Calculated properties

Zr₃Ti₃Ge₂Si(101̄0) slab (P6̄2m, no. 189), film thickness 12.1 Å
functional: DFT (PBEsol)
electronic DOS in a window of about ±0.2 eV centered on the Fermi energy: 0.904 states/eV per atom

Yb-Au compound YbAu₂ (I4/mmm, no. 139), (110) slab, film thickness 5.2 Å
functional: r2SCAN meta-GGA
remark: doubtful
electronic DOS in a window of about ±0.2 eV centered on the Fermi energy: 3.123 states/eV per atom

Zr2Ag3 (I4/mmm), (110) surface, 9.5 Å film
functional: v2-sregTM
electron work function: 4.12 eV

Pt-Zn-Al compound Pt₄ZnAl₃ (I4/mmm, no. 139), (100) slab, film thickness 10.0 Å
functional: DFT (PBEsol)
remark: doubtful
electronic DOS in a window of about ±0.2 eV centered on the Fermi energy: 0.395 states/eV per atom